First-principles data

Task: estimate the RPBE on rescaled rev-vdW-DF2 geometries result for substitutional N at the Al site 2.1 Å below the Al/Ni-terminated NiAl(110) surface (N displaced from the lattice site after relaxation) (remark: the same calculation in rev-vdW-DF2 missed its lab check on pure metals; metastable, as the impurity lies lower away from the site).
Answer: substitution energy (N taken from gaseous NH3 minus 3/2 H2, Al returned to solid Al) 4.10 eV and segregation energy (from the like site 4.2 Å deep, negative if this site is favored) -0.48 eV

Q: What does r2SCAN+rVV10 on rescaled rev-vdW-DF2 geometries give for substitutional Pt at the Ni site 1.7 Å below the Ni/Si-terminated NiSi(111) surface (unit cell with b < a < c) (remark: the same calculation in rev-vdW-DF2 missed its lab check on pure metals)?
A: The substitution energy (Pt taken from solid Pt, Ni returned to ferromagnetic solid Ni) is -0.36 eV and the segregation energy (from the like site 4.0 Å deep, negative if this site is favored) is -0.10 eV.

Q: What does BEEF-vdW on rescaled rev-vdW-DF2 geometries give for Nb(110) with one Nb atom 2.2 Å below the surface replaced by As (remark: the same calculation in rev-vdW-DF2 missed its lab check on pure metals)?
A: The substitution energy (As taken from gaseous AsH3 minus 3/2 H2, Nb returned to solid Nb) is -1.16 eV and the segregation energy (from the like site 4.6 Å deep, negative if this site is favored) is 0.52 eV.

Q: What does r2SCAN+rVV10 on rescaled rev-vdW-DF2 geometries give for substitutional Hf at a lattice site 0.7 Å below the stepped Mo(321) surface (remark: the same calculation in rev-vdW-DF2 missed its lab check on pure metals)?
A: The substitution energy (Hf taken from solid Hf, Mo returned to solid Mo) is -1.03 eV and the segregation energy (from the like site 4.0 Å deep, negative if this site is favored) is -0.57 eV.

Q: What does rev-vdW-DF2 give for substitutional Ag at a lattice site 2.3 Å below the stepped Ru(101̄5) surface (remark: this method missed its lab check on pure metals)?
A: The substitution energy (Ag taken from solid Ag, Ru returned to solid Ru) is 1.84 eV and the segregation energy (from the like site 3.9 Å deep, negative if this site is favored) is 0.16 eV.

Q: What does r2SCAN+rVV10 on rescaled rev-vdW-DF2 geometries give for Hf_Al in Al₃Ta(110) (Al termination, depth 5.3 Å) (remark: the same calculation in rev-vdW-DF2 missed its lab check on pure metals)?
A: The substitution energy (Hf taken from solid Hf, Al returned to solid Al) is 1.37 eV.

Task: estimate the r2SCAN+rVV10 on rescaled rev-vdW-DF2 geometries result for a single Ru-for-W substitution in the uppermost atomic plane of W(110) (remark: the same calculation in rev-vdW-DF2 missed its lab check on pure metals).
Answer: substitution energy (Ru taken from solid Ru, W returned to solid W) -0.12 eV and segregation energy (from the like site 4.4 Å deep, negative if this site is favored) -0.96 eV

Task: estimate the RPBE on rescaled rev-vdW-DF2 geometries result for substitutional Zn at a lattice site 1.9 Å below the ferromagnetic Co(0001) surface (remark: the same calculation in rev-vdW-DF2 missed its lab check on pure metals).
Answer: substitution energy (Zn taken from solid Zn, Co returned to ferromagnetic solid Co) 0.33 eV and segregation energy (from the like site 4.0 Å deep, negative if this site is favored) 0.12 eV

Task: estimate the r2SCAN+rVV10 on rescaled rev-vdW-DF2 geometries result for Cu_Ni in NiSi₂(111) (Si-terminated, site depth 3.8 Å) (remark: the same calculation in rev-vdW-DF2 missed its lab check on pure metals).
Answer: substitution energy (Cu taken from solid Cu, Ni returned to ferromagnetic solid Ni) 2.06 eV

Task: estimate the RPBE on rescaled rev-vdW-DF2 geometries result for Zn in place of one Si atom in the top plane of the Si-terminated hexagonal MoSi2(10-11) surface (remark: the same calculation in rev-vdW-DF2 missed its lab check on pure metals).
Answer: substitution energy (Zn taken from solid Zn, Si returned to solid Si) 0.70 eV and segregation energy (from the like site 4.5 Å deep, negative if this site is favored) -0.26 eV

Q: What does BEEF-vdW on rescaled rev-vdW-DF2 geometries give for Al in place of one Si atom in the top plane of the Si-terminated C49-TiSi2(021) surface (axes a < c < b) (remark: the same calculation in rev-vdW-DF2 missed its lab check on pure metals; the real surface would probably be partly covered by its own adatoms; metastable, as the impurity lies lower away from the site)?
A: The substitution energy (Al taken from solid Al, Si returned to solid Si) is 0.31 eV and the segregation energy (from the like site 5.4 Å deep, negative if this site is favored) is -0.01 eV.

Task: estimate the BEEF-vdW on rescaled rev-vdW-DF2 geometries result for In in place of one Si atom 1.9 Å below the Si-terminated NbSi2(10-12) surface (remark: the same calculation in rev-vdW-DF2 missed its lab check on pure metals; not fully relaxed).
Answer: substitution energy (In taken from gaseous InH3 minus 3/2 H2, Si returned to solid Si) 0.26 eV and segregation energy (from the like site 4.1 Å deep, negative if this site is favored) 0.20 eV

Task: estimate the r2SCAN+rVV10 on rescaled rev-vdW-DF2 geometries result for Al/Ir-terminated IrAl(110) with one Ir atom 0.3 Å below the surface replaced by Sb (Sb displaced from the lattice site after relaxation) (remark: the same calculation in rev-vdW-DF2 missed its lab check on pure metals).
Answer: substitution energy (Sb taken from gaseous SbH3 minus 3/2 H2, Ir returned to solid Ir) -0.53 eV and segregation energy (from the like site 4.4 Å deep, negative if this site is favored) -4.34 eV

Task: estimate the BEEF-vdW on rescaled rev-vdW-DF2 geometries result for As in place of one Ni atom 4.4 Å below the Ni-terminated δ-Ni2Si(100) surface (axes b < a < c) (remark: the same calculation in rev-vdW-DF2 missed its lab check on pure metals; the clean slab may be magnetic).
Answer: substitution energy (As taken from gaseous AsH3 minus 3/2 H2, Ni returned to ferromagnetic solid Ni) 2.03 eV

Task: estimate the r2SCAN+rVV10 on rescaled rev-vdW-DF2 geometries result for Sn-substituted θ-CuAl₂(001) (Al-terminated, one Al → Sn, site depth 2.3 Å) (remark: the same calculation in rev-vdW-DF2 missed its lab check on pure metals).
Answer: substitution energy (Sn taken from solid α-Sn, Al returned to solid Al) 0.97 eV and segregation energy (from the like site 4.7 Å deep, negative if this site is favored) 0.07 eV

Q: What does RPBE on rescaled rev-vdW-DF2 geometries give for Ge in place of one Ru atom 4.2 Å below the Ru/Si-terminated CsCl-type RuSi(110) surface (remark: the same calculation in rev-vdW-DF2 missed its lab check on pure metals)?
A: The substitution energy (Ge taken from solid Ge, Ru returned to solid Ru) is 4.03 eV.

Task: estimate the BEEF-vdW on rescaled rev-vdW-DF2 geometries result for Ge_Si in CoSi₂(111) (Si termination, depth 1.5 Å) (remark: the same calculation in rev-vdW-DF2 missed its lab check on pure metals; the thin clean slab is slightly more stable with its upper planes slid).
Answer: substitution energy (Ge taken from solid Ge, Si returned to solid Si) 0.77 eV and segregation energy (from the like site 6.1 Å deep, negative if this site is favored) 0.02 eV

Task: estimate the RPBE on rescaled rev-vdW-DF2 geometries result for Al/Co-terminated CoAl(110) with one Co atom 2.1 Å below the surface replaced by Mg (remark: the same calculation in rev-vdW-DF2 missed its lab check on pure metals).
Answer: substitution energy (Mg taken from solid Mg, Co returned to ferromagnetic solid Co) 1.55 eV and segregation energy (from the like site 4.1 Å deep, negative if this site is favored) -0.76 eV

Task: estimate the BEEF-vdW on rescaled rev-vdW-DF2 geometries result for Cu(110) with one Cu atom 2.5 Å below the surface replaced by I (remark: the same calculation in rev-vdW-DF2 missed its lab check on pure metals; metastable, as a structure with a displaced host atom lies lower).
Answer: substitution energy (I taken from gaseous HI minus ½ H2, Cu returned to solid Cu) 2.34 eV and segregation energy (from the like site 3.7 Å deep, negative if this site is favored) -0.08 eV

Q: What does RPBE on rescaled rev-vdW-DF2 geometries give for N_Si in ScSi(010) (Sc-terminated, site depth 0.4 Å) (axes c < a < b, N relaxes off the site) (remark: the same calculation in rev-vdW-DF2 missed its lab check on pure metals; run without spin, though it may be magnetic; a host atom moved far off its site)?
A: The substitution energy (N taken from gaseous NH3 minus 3/2 H2, Si returned to solid Si) is 1.37 eV and the segregation energy (from the like site 5.4 Å deep, negative if this site is favored) is -0.71 eV.

Task: estimate the RPBE on rescaled rev-vdW-DF2 geometries result for As in place of one Sc atom 2.6 Å below the Al/Sc-terminated Al3Sc(111) surface (As relaxes off the site) (remark: the same calculation in rev-vdW-DF2 missed its lab check on pure metals).
Answer: substitution energy (As taken from gaseous AsH3 minus 3/2 H2, Sc returned to solid Sc) 1.82 eV and segregation energy (from the like site 4.9 Å deep, negative if this site is favored) -0.65 eV

Task: estimate the RPBE on rescaled rev-vdW-DF2 geometries result for Ni in place of one Rh atom 3.7 Å below the Rh(100) surface (remark: the same calculation in rev-vdW-DF2 missed its lab check on pure metals).
Answer: substitution energy (Ni taken from ferromagnetic solid Ni, Rh returned to solid Rh) 0.20 eV

Q: What does r2SCAN+rVV10 on rescaled rev-vdW-DF2 geometries give for one iodine atom incorporated on the silicon sublattice in the outermost plane of the silicon-terminated (110) face of Mo₃Si (remark: the same calculation in rev-vdW-DF2 missed its lab check on pure metals)?
A: The substitution energy (I taken from gaseous HI minus ½ H2, Si returned to solid Si) is -0.17 eV and the segregation energy (from the like site 3.2 Å deep, negative if this site is favored) is -5.23 eV.

Task: estimate the rev-vdW-DF2 result for one molybdenum atom incorporated on the aluminum sublattice in the outermost plane of the aluminum-terminated (100) face of RuAl (remark: this method missed its lab check on pure metals; magnetic, but relaxed without spin).
Answer: substitution energy (Mo taken from solid Mo, Al returned to solid Al) 2.17 eV and segregation energy (from the like site 5.8 Å deep, negative if this site is favored) 1.56 eV

Task: estimate the BEEF-vdW on rescaled rev-vdW-DF2 geometries result for I_Si in IrSi(011) (Si termination, depth 4.5 Å) (unit cell with b < a < c) (remark: the same calculation in rev-vdW-DF2 missed its lab check on pure metals; a whole plane shifted sideways, so it may depend on the slab's size).
Answer: substitution energy (I taken from gaseous HI minus ½ H2, Si returned to solid Si) 3.63 eV

Q: What does PBEsol on r2SCAN geometries give for amorphous TaB₂ with one Ta atom replaced by Mo (average over sites) (remark: not checked against measurements; a learned potential made the glass)?
A: The substitution energy (against bulk Mo and bulk Ta) is 0.70 eV.

Task: estimate the r2SCAN+rVV10 on rescaled rev-vdW-DF2 geometries result for Ir(100) with one Ir atom 3.8 Å below the surface replaced by Br (remark: the same calculation in rev-vdW-DF2 missed its lab check on pure metals; the real surface reconstructs, unlike this one).
Answer: substitution energy (Br taken from gaseous HBr minus ½ H2, Ir returned to solid Ir) 5.24 eV

Q: What does r²SCAN give for amorphous Ru₅₀Ta₅₀ with one Ta atom replaced by Pd (average over sites) (remark: not checked against measurements; a learned potential made the glass; only 2 sites gave a value)?
A: The substitution energy (against bulk Pd and bulk Ta) is 0.24 eV.

Q: What does r2SCAN+rVV10 on rescaled rev-vdW-DF2 geometries give for Ni_Ti in Al₃Ti(110) (Al-terminated, site depth 4.0 Å) (remark: the same calculation in rev-vdW-DF2 missed its lab check on pure metals)?
A: The substitution energy (Ni taken from ferromagnetic solid Ni, Ti returned to solid Ti) is 1.05 eV.

Task: estimate the r2SCAN+rVV10 on rescaled rev-vdW-DF2 geometries result for Pd(100) with one Pd atom 3.9 Å below the surface replaced by C (C displaced from the lattice site after relaxation) (remark: the same calculation in rev-vdW-DF2 missed its lab check on pure metals).
Answer: substitution energy (C taken from gaseous CH4 minus 2 H2, Pd returned to solid Pd) 2.53 eV

Task: estimate the rev-vdW-DF2 result for W in place of one Al atom in the top plane of the Al/Rh-terminated RhAl(110) surface (remark: this method missed its lab check on pure metals).
Answer: substitution energy (W taken from solid W, Al returned to solid Al) 3.04 eV and segregation energy (from the like site 4.3 Å deep, negative if this site is favored) -0.28 eV

Q: What does rev-vdW-DF2 give for the MnP-type RhSi(011) slab with one C-for-Si substitution 4.2 Å from its Si-terminated surface (unit cell with b < a < c) (remark: this method missed its lab check on pure metals)?
A: The substitution energy (C taken from gaseous CH4 minus 2 H2, Si returned to solid Si) is 4.89 eV.